{"formula": "one extra In atom in carbon-doped silicon oxide (SiCOH) with a 1:3 methyl-to-Si ratio", "case": "charge state q = 0, lowest-energy site per supercell, averaged over supercells", "xc": "r²SCAN", "remark": "the glass is a bond-switching model", "atoms-in-molecules (AIM) charge on In [e]": 0.14, "total magnetic moment [Bohr magnetons]": 1}
{"formula": "gaseous ZnFBr⁺", "case": "doublet, cation of: bromofluorozinc", "xc": "ωB97X-D3(BJ)", "harmonic normal-mode frequency no. 1 of 4 counted from the lowest [cm-1]": 88, "harmonic normal-mode frequency no. 2 of 4 counted from the lowest [cm-1]": 92, "harmonic normal-mode frequency no. 3 of 4 counted from the lowest [cm-1]": 222, "harmonic normal-mode frequency no. 4 of 4 counted from the lowest [cm-1]": 740}
{"formula": "reaction CuCl* + Al* → AlCl* + Cu* on Al-terminated θ-CuAl2(001) precovered with 15.7 Al per nm²", "case": "A = 1.46 nm²", "xc": "RPBE//rev-vdW-DF2", "remark": "this method puts whole depositions too far uphill; the surface itself rearranges; an adsorbed state may be short-lived; it may split as it lands", "reaction energy relative to isolated adsorbed species, without coadsorbate interactions [eV]": -0.46}
{"formula": "intermediate in the aqueous cleavage of the Ti-N bond of TiF3-NH2 (a cluster model of the oxidised surface of a nitride of Ti) by HF with H3O⁺", "case": "3 further explicit waters, etchant at 1 mol/L, its parts already together, a path on which the metal first binds the new group; at this point: with the bond whole and a new group other than water on the metal", "xc": "ωB97M-V/SMD//B3LYP-D4", "WBI(Ti–N_leaving)": 0.38, "IAO partial charge of the central Ti [e]": 1.66, "IAO charge on the leaving N [e]": -0.79, "Wiberg bond order of the new Ti–O bond": 0.36}